Relaxed structures from a DFT study of Cr in place of Ga at the 180° domain wall on (21-30) in wurtzite GaN

They can include metastable forms and reference structures, such as a clean host or a free molecule. Learned potentials proposed many of the starting structures, and made any amorphous part.

The defect with the wall at one place (CrGa107N108, net moment 3 μB), relaxed in r2SCAN+rVV10:
216
Lattice="10.3488 0 0 0 8.4054 0 -0.0001 2.9988 28.1843" pbc="T T T"
N 2.782 0.24 0.393
N 7.956 0.24 0.393
Ga 4.758 0.258 0.4
Ga 9.932 0.257 0.4
N 0.194 2.029 0.743
Ga 2.17 2.01 0.745
N 5.368 2.029 0.743
Ga 7.344 2.01 0.745
N 2.777 5.652 1.442
N 7.951 5.652 1.442
Ga 4.757 5.657 1.453
Ga 9.931 5.657 1.453
Ga 2.148 7.438 1.749
Ga 7.322 7.438 1.749
N 0.209 7.447 1.761
N 5.383 7.448 1.761
Ga 9.908 2.644 2.45
N 2.791 2.645 2.457
Ga 4.734 2.644 2.45
N 7.966 2.645 2.457
N 0.205 4.437 2.803
Ga 2.148 4.442 2.795
N 5.379 4.437 2.804
Ga 7.323 4.442 2.794
N 2.786 8.044 3.491
Ga 4.733 8.048 3.497
N 7.96 8.044 3.49
Ga 9.908 8.047 3.497
N 0.2 1.44 3.837
Ga 2.148 1.437 3.84
N 5.374 1.442 3.839
Ga 7.322 1.437 3.84
N 2.786 5.038 4.533
Ga 4.734 5.04 4.537
N 7.961 5.038 4.533
Ga 9.908 5.039 4.535
N 0.199 6.84 4.876
Ga 2.15 6.841 4.875
N 5.374 6.841 4.877
Ga 7.324 6.841 4.875
N 2.786 2.036 5.573
Ga 4.735 2.037 5.573
N 7.96 2.037 5.572
Ga 9.91 2.035 5.57
N 0.2 3.835 5.914
Ga 2.149 3.837 5.917
N 5.373 3.838 5.919
Ga 7.322 3.837 5.916
N 2.786 7.438 6.612
Ga 4.735 7.439 6.612
N 7.96 7.438 6.611
Ga 9.91 7.436 6.611
N 0.199 0.832 6.955
Ga 2.148 0.834 6.958
N 5.373 0.835 6.959
Ga 7.323 0.834 6.957
N 7.959 4.435 7.65
Ga 9.908 4.431 7.645
N 2.787 4.435 7.651
Ga 4.735 4.437 7.652
N 0.199 6.229 7.993
Ga 2.148 6.235 7.997
N 5.373 6.238 7.998
Ga 7.322 6.236 7.996
N 2.785 1.432 8.692
Ga 4.734 1.434 8.692
N 7.961 1.433 8.69
Ga 9.911 1.426 8.69
N 0.199 3.231 9.029
Ga 2.148 3.234 9.035
N 5.372 3.235 9.038
Ga 7.321 3.234 9.034
N 2.786 6.833 9.732
Ga 4.734 6.837 9.732
N 7.959 6.833 9.73
Ga 9.909 6.821 9.727
N 0.199 8.615 10.062
Ga 2.147 8.634 10.076
N 5.372 8.639 10.078
Ga 7.32 8.635 10.073
N 2.786 3.836 10.768
Ga 4.737 3.837 10.772
N 7.959 3.837 10.765
Ga 9.906 3.825 10.76
N 0.196 5.626 11.129
Ga 2.147 5.636 11.122
N 5.373 5.638 11.121
Ga 7.323 5.637 11.12
N 2.793 9.236 11.81
Ga 4.742 9.242 11.814
N 7.955 9.235 11.806
Ga 9.903 9.214 11.794
N 0.197 2.583 12.11
Ga 2.146 2.627 12.14
N 5.377 2.641 12.161
Ga 7.33 2.635 12.152
N 2.788 6.242 12.853
Ga 4.737 6.244 12.853
N 7.96 6.244 12.851
Ga 9.907 6.252 12.86
N 0.201 8.045 13.199
Ga 2.147 8.041 13.195
N 5.372 8.043 13.204
Ga 7.318 8.041 13.195
Ga 4.732 3.248 13.894
N 2.776 3.257 13.881
N 8.001 3.258 13.875
Cr 9.96 3.27 13.864
N 5.384 5.041 14.239
Ga 7.333 5.045 14.249
N 0.203 5.104 14.292
Ga 2.144 5.061 14.258
N 2.795 8.653 14.931
Ga 4.737 8.662 14.943
N 7.972 8.651 14.927
Ga 9.91 8.666 14.935
Ga 2.171 2.037 15.243
N 5.373 2.044 15.245
Ga 7.364 2.043 15.233
N 0.18 2.052 15.248
N 2.789 5.675 15.959
Ga 4.765 5.687 15.951
N 7.949 5.675 15.959
Ga 9.924 5.718 15.979
Ga 2.168 7.444 16.301
Ga 7.343 7.447 16.296
N 0.193 7.487 16.32
N 5.369 7.46 16.304
Ga 0.257 2.68 17.094
N 2.234 2.653 17.083
Ga 5.442 2.666 17.087
N 7.417 2.651 17.08
Ga 2.852 4.422 17.441
N 4.829 4.436 17.437
Ga 8.022 4.422 17.442
N 9.998 4.449 17.448
N 2.246 8.068 18.142
Ga 5.436 8.07 18.148
N 7.416 8.067 18.137
Ga 0.265 8.085 18.159
Ga 2.872 9.854 18.444
Ga 8.046 9.853 18.444
N 4.812 9.862 18.453
N 9.984 9.873 18.462
Ga 5.46 5.056 19.145
Ga 0.286 5.062 19.152
N 2.229 5.059 19.152
N 7.402 5.059 19.153
N 4.815 6.849 19.5
Ga 2.872 6.856 19.492
Ga 8.045 6.857 19.49
N 9.989 6.856 19.503
Ga 0.286 10.468 20.197
N 2.233 10.46 20.186
Ga 5.46 10.463 20.191
N 7.407 10.46 20.185
Ga 2.872 3.853 20.537
N 4.819 3.856 20.534
Ga 8.045 3.853 20.536
N 9.993 3.86 20.539
Ga 0.284 7.457 21.236
N 2.232 7.453 21.23
Ga 5.46 7.454 21.233
N 7.407 7.454 21.229
Ga 2.869 9.256 21.57
N 4.819 9.256 21.571
Ga 8.043 9.256 21.57
N 9.993 9.258 21.574
Ga 0.283 4.453 22.272
N 2.232 4.453 22.268
Ga 5.457 4.451 22.268
N 7.406 4.452 22.268
Ga 2.87 6.253 22.615
N 4.819 6.252 22.614
Ga 8.044 6.253 22.614
N 9.993 6.254 22.617
Ga 0.281 9.854 23.311
N 2.232 9.853 23.308
Ga 5.455 9.853 23.309
N 7.406 9.853 23.308
Ga 2.872 3.249 23.649
Ga 8.046 3.249 23.648
N 4.819 3.25 23.652
N 9.993 3.251 23.654
N 2.231 6.848 24.348
N 7.406 6.848 24.348
Ga 0.283 6.853 24.348
Ga 5.457 6.852 24.347
Ga 2.872 8.646 24.688
Ga 8.046 8.647 24.688
N 4.819 8.65 24.694
N 9.993 8.651 24.695
Ga 0.282 3.847 25.392
Ga 5.457 3.847 25.391
N 2.226 3.852 25.382
N 7.4 3.852 25.382
Ga 2.872 5.645 25.736
N 4.814 5.644 25.729
Ga 8.046 5.645 25.736
N 9.988 5.644 25.73
N 2.222 9.246 26.424
N 7.396 9.247 26.424
Ga 0.283 9.256 26.437
Ga 5.457 9.256 26.436
Ga 2.849 11.037 26.732
N 4.829 11.042 26.743
Ga 8.023 11.037 26.732
N 10.003 11.042 26.744
Ga 0.261 6.279 27.441
N 2.237 6.26 27.444
Ga 5.435 6.279 27.441
N 7.411 6.26 27.443
Ga 2.848 8.031 27.786
N 4.823 8.049 27.793
Ga 8.022 8.031 27.785
N 9.997 8.048 27.793

The defect with the wall at one place (CrGa107N108, net moment 3 μB), relaxed in r2SCAN+rVV10:
216
Lattice="10.3488 0 0 0 8.4054 0 -0.0001 2.9988 28.1843" pbc="T T T"
N 2.782 0.242 0.393
N 7.956 0.242 0.393
Ga 4.758 0.259 0.4
Ga 9.932 0.259 0.4
N 0.194 2.03 0.742
Ga 2.17 2.012 0.745
N 5.368 2.03 0.743
Ga 7.345 2.012 0.745
N 2.777 5.655 1.442
N 7.951 5.655 1.442
Ga 4.757 5.66 1.453
Ga 9.931 5.66 1.451
Ga 2.149 7.441 1.749
Ga 7.323 7.441 1.749
N 0.209 7.45 1.76
N 5.384 7.45 1.761
Ga 4.734 2.647 2.45
Ga 9.909 2.647 2.448
N 2.792 2.648 2.455
N 7.966 2.648 2.455
N 0.206 4.44 2.8
Ga 2.149 4.445 2.794
N 5.38 4.44 2.804
Ga 7.323 4.445 2.793
N 2.787 8.048 3.49
N 7.962 8.048 3.489
Ga 4.734 8.052 3.497
Ga 9.909 8.052 3.495
N 0.201 1.444 3.835
Ga 2.149 1.441 3.839
N 5.375 1.445 3.839
Ga 7.323 1.441 3.839
N 2.788 5.043 4.531
Ga 4.735 5.044 4.536
N 7.962 5.043 4.531
Ga 9.909 5.044 4.531
N 0.201 6.845 4.873
Ga 2.151 6.845 4.874
N 5.375 6.846 4.877
Ga 7.325 6.845 4.874
N 2.788 2.042 5.571
Ga 4.737 2.042 5.571
N 7.962 2.042 5.57
Ga 9.911 2.041 5.567
N 0.202 3.841 5.907
Ga 2.15 3.843 5.915
N 5.375 3.842 5.918
Ga 7.323 3.843 5.915
N 2.788 7.444 6.61
Ga 4.737 7.444 6.611
N 7.962 7.444 6.61
Ga 9.912 7.443 6.608
N 0.201 0.838 6.952
Ga 2.15 0.839 6.955
N 5.375 0.84 6.957
Ga 7.325 0.839 6.955
N 2.789 4.442 7.648
N 7.961 4.441 7.647
Ga 9.91 4.441 7.635
Ga 4.737 4.442 7.651
N 0.201 6.238 7.99
Ga 2.15 6.241 7.995
N 5.375 6.243 7.998
Ga 7.324 6.242 7.995
N 2.787 1.439 8.69
Ga 4.736 1.44 8.69
N 7.964 1.439 8.689
Ga 9.914 1.437 8.685
N 0.202 3.242 9.012
Ga 2.15 3.241 9.032
N 5.375 3.24 9.037
Ga 7.323 3.24 9.032
N 2.788 6.839 9.731
Ga 4.737 6.842 9.732
N 7.962 6.839 9.73
Ga 9.911 6.831 9.724
N 0.202 8.625 10.059
Ga 2.15 8.64 10.073
N 5.375 8.644 10.076
Ga 7.323 8.642 10.072
Ga 9.908 3.839 10.741
N 2.795 3.844 10.764
Ga 4.744 3.842 10.771
N 7.96 3.842 10.764
N 0.2 5.636 11.121
Ga 2.15 5.641 11.119
N 5.375 5.645 11.122
Ga 7.325 5.642 11.12
N 2.794 9.238 11.807
Ga 4.743 9.243 11.811
N 7.96 9.239 11.805
Ga 9.908 9.224 11.787
N 0.209 2.608 12.07
Ga 2.152 2.632 12.133
N 5.381 2.642 12.162
Ga 7.338 2.641 12.158
N 2.786 6.243 12.857
Ga 4.74 6.243 12.858
N 7.962 6.244 12.856
Ga 9.911 6.239 12.861
N 0.199 8.047 13.199
Ga 2.148 8.048 13.195
N 5.374 8.047 13.201
Ga 7.322 8.046 13.196
N 2.769 3.239 13.885
Ga 4.731 3.245 13.89
N 7.999 3.241 13.892
Cr 9.966 3.232 13.861
Ga 2.145 5.046 14.244
N 5.378 5.04 14.244
Ga 7.334 5.036 14.242
N 0.191 5.054 14.279
N 2.79 8.658 14.929
Ga 4.737 8.652 14.938
N 7.966 8.656 14.928
Ga 9.908 8.655 14.94
Ga 2.146 2.043 15.294
N 5.383 2.045 15.275
Ga 7.333 2.049 15.286
N 0.197 2.054 15.315
N 2.797 5.649 15.976
Ga 4.738 5.656 15.985
N 7.967 5.65 15.979
Ga 9.904 5.664 16.005
Ga 2.167 7.44 16.285
N 5.362 7.444 16.293
Ga 7.341 7.441 16.283
N 0.187 7.456 16.302
N 2.785 2.667 16.994
Ga 4.762 2.682 16.99
N 7.95 2.663 17
Ga 9.925 2.692 17.01
Ga 2.169 4.437 17.341
Ga 7.342 4.436 17.34
N 5.368 4.453 17.346
N 0.194 4.459 17.358
N 7.408 8.05 18.127
Ga 0.26 8.077 18.141
N 2.236 8.053 18.129
Ga 5.433 8.067 18.135
Ga 2.849 9.823 18.482
N 4.825 9.839 18.479
Ga 8.018 9.819 18.487
N 9.991 9.842 18.495
Ga 0.263 5.068 19.198
N 2.243 5.06 19.181
Ga 5.434 5.064 19.19
N 7.414 5.059 19.18
Ga 2.869 6.847 19.487
Ga 8.044 6.845 19.486
N 4.808 6.855 19.498
N 9.983 6.858 19.5
Ga 0.283 10.459 20.195
N 2.226 10.459 20.194
Ga 5.457 10.457 20.188
N 7.398 10.458 20.197
Ga 2.869 3.85 20.532
N 4.812 3.844 20.541
Ga 8.043 3.849 20.532
N 9.986 3.847 20.545
Ga 0.283 7.459 21.236
N 2.23 7.454 21.227
Ga 5.458 7.457 21.233
N 7.405 7.453 21.226
Ga 2.869 9.252 21.578
N 4.817 9.255 21.577
Ga 8.043 9.251 21.579
N 9.991 9.256 21.583
Ga 0.283 4.449 22.277
N 2.23 4.448 22.27
Ga 5.457 4.448 22.274
N 7.404 4.448 22.269
N 4.817 6.249 22.612
Ga 2.867 6.25 22.611
Ga 8.041 6.25 22.611
N 9.991 6.25 22.614
Ga 0.28 9.852 23.316
N 2.23 9.853 23.312
Ga 5.454 9.852 23.313
N 7.404 9.852 23.312
Ga 2.87 3.248 23.651
N 4.817 3.248 23.655
Ga 8.044 3.248 23.651
N 9.992 3.249 23.657
N 2.23 6.846 24.346
N 7.404 6.846 24.346
Ga 0.281 6.851 24.347
Ga 5.456 6.85 24.345
Ga 2.871 8.645 24.69
N 4.818 8.648 24.697
Ga 8.045 8.644 24.69
N 9.992 8.648 24.698
Ga 0.282 3.847 25.394
Ga 5.456 3.846 25.393
N 2.225 3.852 25.384
N 7.399 3.852 25.384
Ga 2.871 5.645 25.735
N 4.813 5.643 25.729
Ga 8.045 5.644 25.735
N 9.987 5.643 25.73
N 2.221 9.247 26.425
N 7.395 9.247 26.425
Ga 0.282 9.256 26.438
Ga 5.456 9.256 26.437
Ga 2.848 11.037 26.733
N 4.828 11.042 26.744
Ga 8.022 11.037 26.733
N 10.002 11.041 26.744
Ga 0.26 6.28 27.44
N 2.237 6.261 27.442
Ga 5.435 6.279 27.44
N 7.411 6.261 27.442
Ga 2.848 8.032 27.786
N 4.823 8.049 27.794
Ga 8.021 8.032 27.786
N 9.997 8.049 27.793
